Simulation summary

At the ωB97X-D3(BJ) level, the pre-reaction complex of the gas-phase protolysis Al(C2H5)3 + PH3 → Al(C2H5)2(PH2) + C2H6 (singlet) shows an entropy relative to the separated reactants at 298 K and 1 bar of -147.7 J/(mol K) and a q_Hirshfeld (first reactant fragment) of -0.26 e.
According to r2SCAN meta-GGA, an O atom (bonded to 4 In and 1 Zn; to 3 In and 1 Zn without the defect; 2.88 Å from the defect) at an O vacancy (charge +2; the missing O was bonded to 2 In and 1 Zn; nearest metals Zn at 2.2 Å, In at 2.3 Å, In at 2.4 Å, Zn at 2.7 Å and In at 3.0 Å) in amorphous oxide with a metal composition of In:Ga:Zn = 3:1:2 (remark: such values missed their lab check; a learned potential made the glass; includes a lasting rearrangement of the glass) has a C_Q(¹⁷O) of 2.12 MHz and an electric field gradient asymmetry parameter of 0.22.
According to HSE06 hybrid DFT, W on Hf's site near the interface of monoclinic HfO2(001) on amorphous SiO2 (1.1 Å into the monoclinic HfO2 from interface 2, at a site bonded to 7 O) (remark: one site in one model; this method missed its lab check) has an optical level for charge +1 to 0, above the valence-band maximum of monoclinic HfO2 of 4.77 eV, a Franck-Condon shift in the final state of the +1 → 0 charge transition of 1.02 eV, an optical level for charge 0 to +1, above the valence-band maximum of monoclinic HfO2 of 2.75 eV, a Franck-Condon shift in the final state of the 0 → +1 charge transition of 1.00 eV and an offset ΔQ of the potential energy minima in the configuration coordinate diagram, +1/0 of 2.2 amu^½ Å.
According to r²SCAN ΔSCF, a defect pair of a nitrogen-for-oxygen substitution and a hafnium-for-gallium substitution in β-gallia (charge 0, on the O site with 4 Ga at 1.87 to 2.07 Å and the Ga site with 6 O at 1.94 to 2.07 Å, atom: Ga with 5 O at 1.93 to 2.26 Å and 1 N at 1.95 Å, 1.9 Å from the defect) (remark: such values missed their lab check, which had only other elements) has a gallium 2p core-electron binding energy minus its value at the same site in the defect-free lattice of -0.31 eV, a ΔE_B(Ga 2p) relative to the perfect-crystal Ga site average of -0.36 eV, an initial-state contribution to the Ga 2p core-level shift relative to the same site in the perfect crystal of -0.18 eV and a screening contribution to the Ga 2p binding-energy shift with respect to the corresponding site in the pristine crystal of -0.13 eV.